Simulation summary

At the AM05 level, BN (F-43m) shows an E − EWZ of -16.48 meV per atom.
According to PET-OMat-S (machine-learned potential), layered hexagonal AlN (started as P63/mmc) has an E − EWZ of 114.6 meV per atom.
At the PET-MAD-S 1.6 (machine-learned potential) level, InN (P6̄m2) shows an E − EWZ of 541.6 meV per atom.
At the rSCAN level, BP (Fm3̄m) (remark: doubtful: it includes the strain energy of another functional's geometry) shows an E − EWZ of 1193 meV per atom.
At the PBE+D3(BJ) level, zinc-blende CdS (F-43m) shows an E − EWZ of 1.02 meV per atom.
At the DFT-LDA level, ZnO (P42/mnm) (remark: doubtful: it includes the strain energy of another functional's geometry) shows an E − EWZ of 36.83 meV per atom.
At the WC level, CdSe (Fm-3m) (started as Pmmn) (remark: doubtful: it includes the strain energy of another functional's geometry) shows an E − EWZ of 82.56 meV per atom.